We ran DFT-r2SCAN on a (010) slab of Sb4 Se1 Te5 [C2/m] (4.2 Å film) and found that its theoretical band gap E_g is 1.6 eV.